DFT results

Sr4Zr3O10 (Pbca, no. 61) was studied in DFT-HSE06, where its calculated VBM–CBM gap equals 5.3 eV.
Sr2SiS4 (P2_1/m, no. 11) was studied in DFT-r2SCAN, where its self-trapped hole level depth equals 1.92 eV and its EST (hole) equals 0.54 eV.
Within HSE06 with spin-orbit coupling where it matters, over all directions, La2ZnPdO6 (P2_1/c, no. 14) is found to have an electron band mass of 1.13 m0.
monoclinic Y2O3 was studied in DFT-r2SCAN, where its density equals 5.45 g/cm^3, its energy relative to the most stable decomposition products equals 34 meV/atom and its cohesive energy equals 7.19 eV atom⁻¹. As measured, it has a density of 5.43 g/cm³ (monoclinic). As measured, Y2O3 (cubic, Ia-3) has a cohesive energy of 7.2726 eV per atom (0 K).
Within DFT (LDA), L12 PrSn3 (remark: 4f moments left out) is found to have a net magnetization of 0.0 μ_B/atom.
Within r²SCAN+rVV10, ordered Hf0.25Zr0.75N(100) (Pm-3m, no. 221) is found to have a surface formation energy of 1.9 J/m².
TaS5(011) (P2_1/m, no. 11) was studied in r²SCAN+D4 (remark: perhaps lowered by a distortion), where its surface formation energy equals 0.2 J/m².
La2SbCl2(0001) (P-3m1, no. 164) was studied in r²SCAN+rVV10, where its E_vac − EF equals 3.4 eV.